{"compound": "LaRuGa5", "space_group": "P4/mmm", "method": "PET-OMAD-S (machine-learned potential)", "bulk modulus [GPa]": 88}
{"compound": "tetragonal InLa2CaS", "space_group": "P4/mmm, No. 123", "method": "WC", "bulk modulus [GPa]": 52}
{"compound": "tetragonal Rh3Sc2Ca", "space_group": "P4/mmm, No. 123", "method": "PBEsol", "bulk modulus [GPa]": 116}
{"compound": "monoclinic Ga2InAl2As5", "space_group": "Cm, No. 8", "method": "PET-OMAD-S (machine-learned potential)", "bulk modulus [GPa]": 62}
{"compound": "Sc2CuAl3", "space_group": "P-6m2", "method": "MACE-MPA-0 (machine-learned potential)", "bulk modulus [GPa]": 77}
{"compound": "trigonal Al3As2Sb", "space_group": "P3m1, No. 156", "method": "LDA", "bulk modulus [GPa]": 67}
{"compound": "orthorhombic Pd2MgO3", "space_group": "Immm, No. 71", "method": "PBEsol", "bulk modulus [GPa]": 181}
{"compound": "tetragonal PtAg", "space_group": "P4/nmm, No. 129", "method": "PET-OMAD-S (machine-learned potential)", "bulk modulus [GPa]": 169}
{"compound": "monoclinic ordered CdBr1.25Cl0.75", "space_group": "Pm, No. 6", "method": "PET-OMAD-S+D3(BJ) (machine-learned potential)", "bulk modulus [GPa]": 25}
{"compound": "K2PtO2", "space_group": "Cmc21", "method": "PBEsol", "bulk modulus [GPa]": 62}
{"compound": "LaRh2Zn3", "space_group": "P6/mmm", "method": "PBEsol", "bulk modulus [GPa]": 123}
{"compound": "trigonal AuGeSb", "space_group": "P3m1, No. 156", "method": "PBEsol", "bulk modulus [GPa]": 83}
{"compound": "Cd3ZnHgSe3Te2", "space_group": "Cm", "method": "Stillinger-Weber (force field)", "bulk modulus [GPa]": 51}
{"compound": "BeZnSi2SbP3", "space_group": "P1", "method": "r2SCAN", "bulk modulus [GPa]": 84}
{"compound": "rhombohedral RuPbF6", "space_group": "R-3, No. 148", "method": "SevenNet-0 (machine-learned potential)", "bulk modulus [GPa]": 9}
{"compound": "SrSb2HfO6", "space_group": "R3", "method": "MACE-MPA-0 (machine-learned potential)", "bulk modulus [GPa]": 45}